Relaxed structures from a DFT study of Ge on Sb's site at the Ga core of the 90° Shockley partial in GaSb (F-43m)

They can include metastable forms and reference structures, such as a clean host or a free molecule. Learned potentials proposed many of the starting structures, and made any amorphous part.

The defect in the dipole's cell (Ga288GeSb287, charge +1), relaxed in r2SCAN:
576
Lattice="21.2393 -21.3152 0.0118 23.7565 21.3152 -0.032 0 0 17.3492" pbc="T T T"
Sb 22.119 -18.208 0.011
Ga 24.6 -17.313 0.011
Sb 24.483 -14.655 0.007
Sb 16.971 -14.635 0.009
Ga 19.48 -13.748 0.011
Ga 26.95 -13.72 0.001
Sb 11.879 -11.085 0.02
Sb 19.441 -11.085 0.008
Sb 26.915 -11.078 -0.001
Ga 21.949 -10.207 0.004
Sb 29.426 -7.57 -0.006
Sb 21.982 -7.545 0.005
Ga 24.489 -6.657 0.001
Ga 31.918 -6.708 0.015
Ga 16.973 -6.646 -0.001
Ga 9.308 -6.424 0.015
Sb 31.966 -4.056 0.015
Sb 17.095 -3.983 -0.005
Sb 24.609 -3.995 0.001
Ge 9.219 -3.943 0.02
Ga 4.169 -3.117 0.017
Ga 19.646 -3.111 0
Ga 27.12 -3.1 -0.007
Sb 20.007 -0.462 -0.001
Ga 1.237 0.449 0.028
Sb 22.859 3.105 -0.005
Sb 38.349 3.063 0.003
Sb 15.519 3.218 -0.001
Ga 17.996 4.048 -0.001
Ga 25.383 4.014 -0.006
Ga 40.845 4.02 -0.012
Sb 33.099 6.611 0.022
Sb 18.069 6.683 0.004
Sb 25.508 6.674 -0.003
Ga 35.628 7.535 -0.007
Ga 20.554 7.562 -0.004
Ga 28.03 7.559 0
Sb 13.124 10.173 -0.017
Sb 20.579 10.21 0.001
Sb 28.077 10.227 -0.002
Ga 15.61 11.038 0.024
Ga 23.067 11.109 -0.008
Ga 30.594 11.13 0.01
Sb 23.029 13.767 -0.011
Sb 30.596 13.803 -0.006
Ga 18.057 14.569 -0.016
Ga 25.524 14.658 -0.013
Sb 25.417 17.318 -0.02
Ga 20.407 18.18 -0.019
Sb 3.776 -0.455 0.092
Ga 8.585 0.442 0.077
Ga 33.075 3.917 0.068
Sb 15.584 13.676 0.065
Ga 34.466 -3.263 0.187
Ga 14.939 0.656 0.322
Sb 34.987 -0.683 0.696
Ga 12.642 0.628 1.33
Sb 37.627 -0.66 1.917
Sb 13.201 -3.859 1.979
Sb 11.874 3.13 2.024
Sb 30.626 -11.107 2.145
Sb 10.62 -7.435 2.147
Ga 13.162 -6.544 2.1
Ga 8.07 -3.08 2.068
Ga 15.828 -3.058 2.139
Sb 31.105 -0.5 2.119
Sb 23.728 -0.444 2.147
Ga 26.279 0.46 2.09
Ga 42.516 0.472 2.136
Sb 26.64 3.108 2.15
Ga 7.032 4.054 2.121
Ga 14.288 4.127 2.133
Ga 9.417 7.577 2.102
Sb 21.656 17.29 2.149
Ga 24.13 18.191 2.145
Sb 18.386 -18.193 2.176
Ga 20.878 -17.293 2.179
Sb 20.748 -14.64 2.175
Sb 28.183 -14.622 2.152
Ga 15.655 -13.789 2.178
Ga 23.241 -13.757 2.172
Sb 15.648 -11.101 2.169
Sb 23.197 -11.1 2.169
Ga 33.127 -10.295 2.159
Ga 18.172 -10.206 2.179
Ga 25.686 -10.205 2.171
Ga 10.621 -10.132 2.185
Sb 33.113 -7.667 2.164
Sb 25.712 -7.552 2.169
Sb 18.209 -7.533 2.183
Ga 20.736 -6.659 2.175
Ga 28.207 -6.678 2.16
Sb 5.505 -3.951 2.181
Sb 20.862 -3.994 2.181
Sb 28.302 -4.02 2.162
Ga 38.005 -3.276 2.166
Ga 30.796 -3.159 2.186
Ga 23.389 -3.096 2.166
Sb 16.4 -0.439 2.236
Ga 5.097 0.444 2.24
Ga 18.892 0.443 2.197
Sb 4.595 3.092 2.168
Sb 19.152 3.1 2.17
Ga 36.934 3.866 2.165
Ga 21.648 3.999 2.166
Ga 29.21 3.973 2.158
Sb 29.3 6.649 2.161
Sb 36.883 6.575 2.154
Sb 14.348 6.741 2.169
Sb 21.768 6.656 2.166
Ga 16.847 7.549 2.174
Ga 31.843 7.518 2.202
Ga 24.266 7.563 2.165
Sb 16.854 10.184 2.188
Sb 24.311 10.225 2.164
Sb 31.873 10.214 2.174
Ga 19.333 11.081 2.17
Ga 26.817 11.122 2.162
Sb 19.293 13.73 2.168
Sb 26.798 13.787 2.158
Ga 21.77 14.634 2.159
Ga 29.309 14.696 2.151
Sb 23.779 20.852 2.153
Ga 35.589 -6.82 2.273
Sb 34.289 3.012 2.29
Sb 35.561 -4.188 2.374
Sb 7.675 -0.407 2.396
Ga 33.549 0.445 2.611
Sb 12.671 -0.396 3.869
Ga 12.065 -3.002 4.216
Sb 41.229 -0.465 4.242
Ga 29.872 0.448 4.238
Ga 38.654 0.454 4.198
Ga 10.675 4.087 4.222
Sb 22.125 -18.204 4.347
Ga 24.604 -17.308 4.346
Sb 24.476 -14.657 4.341
Sb 16.968 -14.648 4.341
Ga 19.478 -13.759 4.342
Ga 26.955 -13.77 4.336
Sb 11.879 -11.094 4.346
Sb 19.444 -11.098 4.34
Sb 26.903 -11.123 4.335
Ga 29.387 -10.26 4.32
Ga 14.392 -10.155 4.329
Ga 21.952 -10.216 4.338
Sb 21.987 -7.556 4.337
Sb 29.38 -7.625 4.328
Sb 14.41 -7.464 4.299
Ga 31.881 -6.855 4.332
Ga 24.488 -6.658 4.335
Ga 9.404 -6.492 4.344
Sb 31.881 -4.237 4.33
Sb 24.607 -4.001 4.33
Sb 9.404 -3.783 4.32
Ga 4.145 -3.123 4.33
Ga 19.614 -3.089 4.345
Ga 27.112 -3.11 4.327
Sb 3.762 -0.462 4.345
Sb 27.384 -0.454 4.3
Ga 1.254 0.458 4.324
Sb 15.442 3.095 4.279
Sb 22.871 3.104 4.331
Sb 38.319 3.098 4.318
Sb 8.2 3.21 4.318
Ga 17.928 3.98 4.332
Ga 25.397 4.007 4.321
Ga 40.842 4.007 4.305
Sb 18.039 6.635 4.341
Sb 10.652 6.721 4.256
Sb 25.52 6.673 4.326
Ga 20.529 7.53 4.332
Ga 35.628 7.52 4.331
Ga 13.128 7.586 4.336
Ga 28.043 7.567 4.324
Sb 13.117 10.212 4.34
Sb 20.565 10.184 4.333
Sb 28.094 10.241 4.326
Ga 23.053 11.094 4.332
Ga 30.617 11.156 4.333
Sb 23.018 13.752 4.328
Sb 30.629 13.844 4.318
Ga 18.056 14.591 4.346
Ga 25.513 14.644 4.322
Sb 25.402 17.303 4.313
Ga 20.413 18.197 4.312
Ga 16.954 -6.609 4.35
Sb 39.219 -4.075 4.36
Sb 17.041 -3.936 4.356
Sb 19.985 -0.44 4.416
Ga 15.151 0.423 4.388
Ga 22.536 0.453 4.354
Sb 30.437 3.065 4.354
Sb 33.093 6.601 4.403
Ga 15.62 11.024 4.365
Sb 15.603 13.653 4.405
Ga 34.291 -3.291 4.541
Ga 33.058 3.904 4.463
Ga 8.774 0.636 4.655
Sb 33.802 -0.697 5.066
Ga 11.059 0.631 5.678
Sb 31.149 -0.673 6.259
Sb 37.667 -0.506 6.431
Ga 42.494 0.457 6.416
Sb 11.824 3.12 6.372
Ga 9.426 7.565 6.443
Sb 18.359 -18.204 6.511
Ga 20.858 -17.307 6.514
Sb 20.735 -14.65 6.515
Sb 28.183 -14.618 6.519
Ga 23.232 -13.77 6.513
Ga 15.703 -13.74 6.509
Sb 15.672 -11.07 6.493
Sb 23.186 -11.112 6.51
Sb 30.629 -11.111 6.487
Ga 33.118 -10.261 6.52
Ga 10.627 -10.162 6.52
Ga 18.193 -10.196 6.506
Ga 25.676 -10.222 6.501
Sb 25.694 -7.572 6.505
Sb 33.109 -7.633 6.528
Sb 10.636 -7.468 6.517
Sb 18.228 -7.533 6.5
Ga 20.751 -6.658 6.504
Ga 28.189 -6.716 6.5
Ga 13.171 -6.557 6.49
Sb 28.252 -4.071 6.503
Sb 5.439 -3.997 6.504
Sb 20.876 -3.999 6.499
Sb 13.217 -3.863 6.474
Ga 30.741 -3.275 6.479
Ga 37.964 -3.172 6.508
Ga 7.945 -3.057 6.486
Ga 23.401 -3.101 6.501
Sb 23.749 -0.452 6.512
Ga 4.86 0.45 6.55
Ga 26.258 0.478 6.49
Sb 4.592 3.112 6.507
Sb 19.129 3.088 6.505
Sb 26.62 3.121 6.5
Ga 14.307 3.994 6.463
Ga 21.639 3.986 6.496
Ga 29.17 4.008 6.493
Ga 37.04 3.994 6.524
Ga 7.044 4.06 6.514
Sb 14.331 6.645 6.484
Sb 21.761 6.648 6.501
Sb 29.284 6.672 6.503
Sb 36.949 6.662 6.499
Ga 16.819 7.518 6.51
Ga 24.265 7.547 6.495
Ga 31.82 7.551 6.539
Sb 16.845 10.161 6.531
Sb 24.307 10.21 6.498
Sb 31.863 10.232 6.512
Ga 19.329 11.055 6.502
Ga 26.814 11.1 6.495
Sb 19.303 13.702 6.498
Sb 26.785 13.764 6.49
Ga 21.769 14.642 6.494
Ga 29.295 14.655 6.484
Sb 21.663 17.302 6.485
Ga 24.14 18.204 6.481
Sb 23.802 20.867 6.46
Ga 35.597 -6.808 6.578
Sb 35.568 -4.176 6.648
Ga 15.809 -3.016 6.551
Sb 7.34 -0.439 6.607
Ga 18.675 0.446 6.578
Sb 34.52 3.064 6.633
Sb 16.074 -0.355 6.731
Ga 35.24 0.49 6.944
Sb 11.062 -0.418 8.2
Ga 30.137 0.451 8.542
Sb 14.445 -7.513 8.639
Ga 11.727 -3.014 8.552
Sb 27.55 -0.458 8.592
Sb 41.389 -0.468 8.623
Ga 38.904 0.437 8.55
Sb 30.474 3.094 8.634
Ga 10.69 4.073 8.555
Sb 10.645 6.704 8.61
Ga 13.133 7.544 8.649
Sb 22.118 -18.207 8.685
Ga 24.597 -17.311 8.685
Sb 24.483 -14.654 8.681
Sb 16.971 -14.636 8.684
Ga 19.48 -13.748 8.686
Ga 26.951 -13.723 8.675
Sb 11.881 -11.092 8.694
Sb 19.441 -11.086 8.682
Sb 26.917 -11.08 8.673
Ga 14.405 -10.191 8.667
Ga 21.95 -10.207 8.679
Ga 29.41 -10.218 8.656
Sb 29.426 -7.57 8.669
Sb 21.982 -7.545 8.68
Ga 24.489 -6.657 8.676
Ga 31.918 -6.708 8.689
Ga 9.315 -6.619 8.689
Ga 16.982 -6.647 8.674
Sb 31.966 -4.056 8.69
Sb 39.212 -4.103 8.652
Sb 9.219 -3.951 8.69
Sb 17.104 -3.985 8.669
Sb 24.608 -3.995 8.676
Ga 4.161 -3.107 8.69
Ga 19.652 -3.111 8.675
Ga 27.119 -3.1 8.668
Sb 20.008 -0.462 8.674
Ga 1.232 0.449 8.703
Ga 22.521 0.456 8.657
Sb 8.264 3.105 8.657
Sb 22.858 3.104 8.67
Sb 38.349 3.064 8.678
Sb 15.52 3.223 8.674
Ga 33.075 3.915 8.742
Ga 25.382 4.012 8.668
Ga 40.845 4.02 8.663
Ga 17.997 4.05 8.673
Sb 33.099 6.609 8.696
Sb 18.07 6.684 8.679
Sb 25.505 6.67 8.671
Ga 35.629 7.529 8.667
Ga 20.554 7.563 8.671
Ga 28.027 7.552 8.675
Sb 13.124 10.174 8.657
Sb 20.579 10.211 8.675
Sb 28.069 10.217 8.672
Ga 15.611 11.039 8.698
Ga 23.067 11.109 8.666
Ga 30.588 11.103 8.685
Sb 15.585 13.677 8.739
Sb 23.03 13.767 8.663
Sb 30.563 13.775 8.668
Ga 18.058 14.57 8.658
Ga 25.525 14.657 8.661
Sb 25.416 17.317 8.654
Ga 20.41 18.181 8.656
Sb 3.774 -0.449 8.767
Ga 8.594 0.426 8.751
Ga 34.466 -3.263 8.861
Ga 14.95 0.661 9.004
Sb 34.987 -0.682 9.37
Ga 12.658 0.65 10.01
Sb 37.627 -0.66 10.591
Sb 13.228 -3.86 10.685
Sb 11.877 3.143 10.698
Sb 28.185 -14.626 10.826
Ga 23.241 -13.757 10.846
Sb 15.649 -11.103 10.846
Sb 23.197 -11.1 10.844
Sb 30.627 -11.109 10.821
Ga 33.127 -10.295 10.834
Ga 25.687 -10.205 10.844
Sb 33.113 -7.667 10.838
Sb 25.712 -7.552 10.843
Ga 28.207 -6.678 10.835
Ga 13.175 -6.551 10.771
Sb 28.301 -4.02 10.836
Ga 38.006 -3.275 10.84
Ga 15.853 -3.053 10.818
Ga 23.389 -3.095 10.842
Sb 31.104 -0.5 10.793
Sb 23.728 -0.444 10.823
Ga 26.279 0.46 10.765
Ga 42.516 0.472 10.812
Sb 4.593 3.097 10.843
Sb 19.152 3.101 10.844
Sb 26.639 3.107 10.825
Ga 36.934 3.865 10.841
Ga 7.034 4.049 10.797
Ga 21.648 3.999 10.841
Ga 29.209 3.971 10.833
Ga 14.292 4.133 10.809
Sb 29.299 6.646 10.836
Sb 36.883 6.575 10.831
Sb 14.351 6.746 10.844
Sb 21.767 6.656 10.84
Ga 9.418 7.575 10.777
Ga 16.849 7.552 10.849
Ga 24.266 7.562 10.84
Sb 24.31 10.224 10.839
Ga 19.334 11.083 10.844
Ga 26.816 11.118 10.839
Sb 19.294 13.731 10.842
Sb 26.796 13.783 10.835
Ga 21.771 14.635 10.834
Ga 29.308 14.681 10.846
Sb 21.659 17.29 10.824
Ga 24.134 18.192 10.824
Sb 23.78 20.852 10.831
Sb 18.386 -18.193 10.852
Ga 20.877 -17.293 10.855
Sb 20.748 -14.64 10.85
Ga 15.655 -13.791 10.853
Ga 10.626 -10.156 10.868
Ga 18.172 -10.207 10.854
Sb 10.636 -7.46 10.856
Sb 18.21 -7.534 10.86
Ga 35.589 -6.82 10.948
Ga 20.737 -6.659 10.851
Sb 5.464 -3.966 10.87
Sb 20.862 -3.994 10.859
Ga 30.796 -3.159 10.861
Ga 7.981 -3.036 10.918
Sb 16.406 -0.435 10.917
Ga 18.898 0.445 10.874
Ga 5.081 0.451 10.92
Ga 31.843 7.512 10.878
Sb 16.855 10.187 10.863
Sb 31.871 10.208 10.854
Sb 35.561 -4.188 11.048
Sb 34.288 3.012 10.965
Sb 7.669 -0.37 11.084
Ga 33.549 0.445 11.286
Sb 12.659 -0.388 12.546
Ga 12.06 -2.996 12.908
Sb 41.228 -0.466 12.917
Ga 29.873 0.448 12.914
Ga 38.654 0.454 12.873
Ga 10.675 4.08 12.903
Sb 10.652 6.716 12.933
Sb 22.125 -18.204 13.023
Ga 24.604 -17.308 13.024
Sb 24.476 -14.657 13.016
Sb 16.967 -14.648 13.016
Ga 19.478 -13.759 13.016
Ga 26.956 -13.769 13.009
Sb 11.878 -11.093 13.036
Sb 19.444 -11.098 13.015
Sb 26.903 -11.123 13.008
Ga 29.387 -10.26 12.994
Ga 14.391 -10.154 13.004
Ga 21.952 -10.216 13.013
Sb 21.986 -7.556 13.012
Sb 29.381 -7.625 13.003
Sb 14.409 -7.461 12.981
Ga 31.881 -6.855 13.007
Ga 24.488 -6.658 13.009
Ga 16.953 -6.609 13.026
Ga 9.405 -6.492 13.041
Sb 31.881 -4.237 13.004
Sb 39.219 -4.075 13.034
Sb 24.607 -4.001 13.006
Sb 17.038 -3.936 13.042
Ga 4.144 -3.122 13.04
Ga 19.612 -3.089 13.024
Ga 27.112 -3.11 13.002
Sb 3.764 -0.461 13.029
Sb 27.384 -0.454 12.975
Ga 1.255 0.458 13.003
Ga 22.537 0.453 13.03
Sb 15.443 3.095 12.953
Sb 22.872 3.105 13.006
Sb 30.437 3.065 13.03
Sb 38.319 3.098 12.993
Sb 8.198 3.207 12.999
Ga 17.928 3.98 13.007
Ga 25.397 4.008 12.996
Ga 40.842 4.007 12.98
Sb 18.04 6.635 13.016
Sb 25.52 6.673 13.001
Ga 20.529 7.53 13.008
Ga 35.628 7.521 13.011
Ga 13.128 7.585 13.011
Ga 28.043 7.567 13
Sb 13.116 10.211 13.014
Sb 20.566 10.184 13.007
Sb 28.095 10.241 13.002
Ga 15.62 11.024 13.04
Ga 23.054 11.094 13.008
Ga 30.617 11.156 13.013
Sb 23.019 13.753 13.003
Sb 30.63 13.844 13.01
Ga 18.056 14.591 13.02
Ga 25.513 14.644 13.002
Sb 25.402 17.303 12.995
Ga 20.413 18.197 12.987
Sb 9.405 -3.784 13.067
Sb 19.988 -0.441 13.093
Ga 15.143 0.423 13.064
Ga 33.058 3.904 13.139
Sb 33.093 6.601 13.08
Sb 15.603 13.653 13.079
Ga 34.291 -3.292 13.215
Ga 8.767 0.634 13.362
Sb 33.802 -0.697 13.74
Ga 11.056 0.622 14.379
Sb 31.149 -0.673 14.934
Sb 37.666 -0.506 15.105
Ga 42.494 0.457 15.091
Sb 11.829 3.116 15.052
Ga 14.309 3.995 15.139
Ga 9.427 7.565 15.118
Sb 23.802 20.867 15.136
Sb 18.36 -18.204 15.186
Ga 20.858 -17.307 15.19
Sb 20.735 -14.65 15.19
Sb 28.181 -14.613 15.194
Ga 23.232 -13.77 15.188
Ga 15.702 -13.738 15.184
Sb 15.671 -11.067 15.169
Sb 23.186 -11.112 15.185
Sb 30.63 -11.111 15.161
Ga 33.118 -10.261 15.195
Ga 18.192 -10.195 15.181
Ga 25.675 -10.222 15.175
Ga 10.622 -10.136 15.204
Sb 25.694 -7.571 15.179
Sb 33.109 -7.633 15.203
Sb 18.226 -7.532 15.177
Sb 10.621 -7.44 15.227
Ga 20.749 -6.658 15.179
Ga 28.188 -6.716 15.174
Ga 13.156 -6.543 15.163
Sb 28.252 -4.071 15.177
Sb 5.475 -3.984 15.193
Sb 20.875 -3.999 15.176
Sb 13.186 -3.851 15.18
Ga 30.742 -3.275 15.153
Ga 37.964 -3.173 15.182
Ga 23.401 -3.101 15.177
Ga 15.785 -3.018 15.233
Sb 23.751 -0.452 15.187
Ga 4.878 0.448 15.231
Ga 26.259 0.478 15.166
Sb 4.594 3.11 15.182
Sb 19.128 3.088 15.18
Sb 26.621 3.122 15.176
Ga 21.639 3.986 15.171
Ga 29.171 4.01 15.169
Ga 37.04 3.994 15.199
Ga 7.043 4.068 15.191
Sb 14.331 6.645 15.16
Sb 21.762 6.649 15.176
Sb 29.285 6.675 15.179
Sb 36.949 6.662 15.176
Ga 16.819 7.518 15.185
Ga 24.265 7.548 15.17
Ga 31.821 7.556 15.216
Sb 16.845 10.161 15.206
Sb 24.308 10.211 15.173
Sb 31.865 10.238 15.191
Ga 19.33 11.055 15.176
Ga 26.815 11.103 15.172
Sb 19.302 13.702 15.173
Sb 26.788 13.768 15.167
Ga 21.768 14.642 15.169
Ga 29.295 14.668 15.179
Sb 21.661 17.302 15.16
Ga 24.137 18.204 15.161
Ga 35.597 -6.808 15.253
Sb 35.568 -4.177 15.322
Ga 8.029 -3.114 15.341
Sb 7.343 -0.481 15.298
Ga 18.673 0.446 15.253
Sb 34.52 3.063 15.309
Sb 16.072 -0.357 15.404
Ga 35.24 0.49 15.619
Sb 11.034 -0.45 16.886
Ga 11.558 -3.101 17.227
Ga 38.904 0.436 17.225
Ga 30.137 0.452 17.216
Ga 10.693 4.072 17.232
Ga 14.402 -10.182 17.341
Ga 29.41 -10.217 17.33
Sb 14.435 -7.505 17.313
Sb 39.209 -4.104 17.327
Sb 27.551 -0.457 17.267
Sb 41.387 -0.468 17.298
Ga 22.521 0.457 17.331
Sb 8.261 3.115 17.331
Sb 30.475 3.095 17.309
Sb 10.644 6.703 17.286
Ga 13.133 7.543 17.324
